{"compound": "NH2/NH-terminated amorphous Si3N4 (4.3 NH2/nm², 4.3 NH/nm²)", "system": "reaction Mo(CO)6 → MoC6O6(NH2)* (in which the surface's Si-N bond parts, with what it took from the surface in brackets), at a gas pressure of 10 Pa, in a 1.16 nm² simulation cell", "method": "transition-state theory on ωB97M-V//r²SCAN+rVV10", "remark": "r2SCAN+rVV10 missed its lab check on sticking probabilities; its edge-sharing tetrahedra may be unusually reactive; one patch of a glass that a learned potential made; the product can fall back, so it assumes a further step that takes 1 s; the slab has a lower form; with estimated vibrations", "log10 of the net rate per site in s⁻¹ at 150 °C, for this reaction in the absence of competing ones": -15.0, "log10 of the net rate per site in s⁻¹ at 250 °C, for this reaction in the absence of competing ones": -12.2, "log10 of the net rate per site in s⁻¹ at 350 °C, for this reaction in the absence of competing ones": -10.5, "log10 of the net rate per site in s⁻¹ at 450 °C, for this reaction in the absence of competing ones": -10.6}
{"compound": "amorphous HfO2 with 6.7×10¹⁴ OH/cm²", "system": "reaction O-H* + HfCp2Me2 → O-Hf(C5H5)Me2* + CpH (HfCp2Me2 = bis(cyclopentadienyl)dimethylhafnium) at a full inhibitor layer of bis(dimethylamino)dimethylsilane (bound by SiMe2(NMe2)2 + H* → SiC4H12N* + C2H7N; 1.7 per nm²), at a gas pressure of 10 Pa, in a 1.19 nm² simulation cell", "method": "transition-state theory on HSE06-D3(BJ)//r²SCAN+rVV10", "remark": "not checked against measurements; an upper limit; from a constrained structure, not a true saddle; includes a rearrangement of the surface; one patch of a glass that a learned potential made; the final products' energy is unknown; the true top may be higher; with estimated vibrations", "log10 of the net rate per site in s⁻¹ at 150 °C, for this reaction in the absence of competing ones": -25.5, "log10 of the net rate per site in s⁻¹ at 250 °C, for this reaction in the absence of competing ones": -21.2, "log10 of the net rate per site in s⁻¹ at 350 °C, for this reaction in the absence of competing ones": -18.2}
{"compound": "amorphous Al2O3 with 7.2×10¹⁴ OH/cm²", "system": "reaction O-H* + GaCl3 → O-GaCl2* + HCl, at a gas pressure of 10 Pa, in a 1.11 nm² simulation cell", "method": "transition-state theory on r²SCAN+rVV10", "remark": "this method missed its lab check on sticking probabilities; includes a surface proton's move; one patch of a glass that a learned potential made; other bonds change too; the saddle covers only part of the step; the slab has a lower form; with estimated vibrations", "log10 of the net rate per site in s⁻¹ at 150 °C, for this reaction in the absence of competing ones": -3.6, "log10 of the net rate per site in s⁻¹ at 250 °C, for this reaction in the absence of competing ones": -0.6, "log10 of the net rate per site in s⁻¹ at 350 °C, for this reaction in the absence of competing ones": 1.4, "log10 of the net rate per site in s⁻¹ at 450 °C, for this reaction in the absence of competing ones": 2.8}
{"compound": "methylated a-SiO2 (SiOCH model) with 2.8 Si-CH3 and 1.4 OH per nm²", "system": "reaction [C4H12NSi]* + Ru(acac)2(CO)2 → [C4H12NSi]Ru(acac)2(CO)* + CO (Ru(acac)2(CO)2 = bis(acetylacetonato)dicarbonylruthenium) at a full inhibitor layer of bis(dimethylamino)dimethylsilane (bound by SiMe2(NMe2)2 + H* → SiC4H12N* + C2H7N; 0.7 per nm²), at a gas pressure of 10 Pa, in a 1.45 nm² simulation cell", "method": "transition-state theory on ωB97M-V//r²SCAN+rVV10", "remark": "not checked against measurements; one patch of a glass that a learned potential made; the slab may have a lower form; with estimated vibrations", "log10 of the net rate per site in s⁻¹ at 150 °C, for this reaction in the absence of competing ones": -16.0, "log10 of the net rate per site in s⁻¹ at 250 °C, for this reaction in the absence of competing ones": -13.6, "log10 of the net rate per site in s⁻¹ at 350 °C, for this reaction in the absence of competing ones": -11.9}
{"compound": "bare tungsten(110)", "system": "reaction Hf(NMe2)4 → C8H23HfN4* + H* (by C-H scission; Hf(NMe2)4 = tetrakis(dimethylamido)hafnium) at a full inhibitor layer of pyrrole (bound by pyrrole → C4H4N* + ½ H2; 4.7 per nm²), at a gas pressure of 10 Pa, in a 1.48 nm² simulation cell", "method": "transition-state theory on optB88-vdW//r²SCAN+rVV10", "remark": "not checked against measurements; a product has no bond to the surface, and might desorb; an unconfirmed saddle; assumes that the H is carried off; with estimated vibrations", "log10 of the net rate per site in s⁻¹ at 150 °C, for this reaction in the absence of competing ones": -15.2, "log10 of the net rate per site in s⁻¹ at 250 °C, for this reaction in the absence of competing ones": -13.6, "log10 of the net rate per site in s⁻¹ at 350 °C, for this reaction in the absence of competing ones": -12.5}
{"compound": "Ru(0001), with a full layer of H in fcc hollows", "system": "reaction BuSH → SH* + C4H9* (BuSH = butanethiol), 1.01 nm² cell, gas at 10 Pa", "method": "transition-state theory on r²SCAN+rVV10", "remark": "this method missed its lab check on sticking probabilities; the product can fall back, so it assumes a further step that takes 1 s; with estimated vibrations", "log10 of the net rate per site in s⁻¹ at 150 °C, for this reaction in the absence of competing ones": -13.9, "log10 of the net rate per site in s⁻¹ at 250 °C, for this reaction in the absence of competing ones": -13.9, "log10 of the net rate per site in s⁻¹ at 350 °C, for this reaction in the absence of competing ones": -13.8, "log10 of the net rate per site in s⁻¹ at 450 °C, for this reaction in the absence of competing ones": -13.8}
{"compound": "bare copper(111)", "system": "reaction Hf(NMe2)4 → C8H23HfN4* + H* (by C-H scission; Hf(NMe2)4 = tetrakis(dimethylamido)hafnium) at a full inhibitor layer of hexanethiol (bound by HexSH → C6H13S* + ½ H2; 6.1 per nm²), less one molecule per cell,, at a gas pressure of 10 Pa, in a 1.48 nm² simulation cell", "method": "transition-state theory on r²SCAN+rVV10", "remark": "not checked against measurements; a structure isn't fully relaxed; a surface atom is drawn up, over an unknown barrier; from a constrained structure, not a true saddle; includes a rearrangement of the surface; the final products' energy is unknown; the inhibitors move aside, over an unknown barrier; with estimated vibrations", "log10 of the net rate per site in s⁻¹ at 150 °C, for this reaction in the absence of competing ones": -41.9, "log10 of the net rate per site in s⁻¹ at 250 °C, for this reaction in the absence of competing ones": -34.9, "log10 of the net rate per site in s⁻¹ at 350 °C, for this reaction in the absence of competing ones": -30.1}
{"compound": "bare TiN(100) surface", "system": "reaction HfCp2Cl2 → Hf(C5H5)Cl2* + C5H5* (HfCp2Cl2 = dichlorobis(cyclopentadienyl)hafnium), at a gas pressure of 10 Pa, in a 1.16 nm² simulation cell", "method": "transition-state theory on r²SCAN+rVV10", "remark": "this method missed its lab check on sticking probabilities; the path was followed in a higher electronic state", "log10 of the net rate per site in s⁻¹ at 150 °C, for this reaction in the absence of competing ones": -1.7, "log10 of the net rate per site in s⁻¹ at 250 °C, for this reaction in the absence of competing ones": -0.2, "log10 of the net rate per site in s⁻¹ at 350 °C, for this reaction in the absence of competing ones": -0.3, "log10 of the net rate per site in s⁻¹ at 450 °C, for this reaction in the absence of competing ones": -0.3}
{"compound": "monoclinic ZrO2(-111), hydroxylated (4.5 bridging OH per nm²)", "system": "reaction aniline → NHPh* + H* (by N-H scission), at a gas pressure of 10 Pa, in a 1.33 nm² simulation cell", "method": "transition-state theory on ωB97M-V//r²SCAN+rVV10", "remark": "r2SCAN+rVV10 missed its lab check on sticking probabilities; includes a rearrangement of the surface; the product can fall back, so it assumes a further step that takes 1 s; with estimated vibrations", "log10 of the net rate per site in s⁻¹ at 150 °C, for this reaction in the absence of competing ones": -9.6, "log10 of the net rate per site in s⁻¹ at 250 °C, for this reaction in the absence of competing ones": -7.9, "log10 of the net rate per site in s⁻¹ at 350 °C, for this reaction in the absence of competing ones": -7.4, "log10 of the net rate per site in s⁻¹ at 450 °C, for this reaction in the absence of competing ones": -8.3}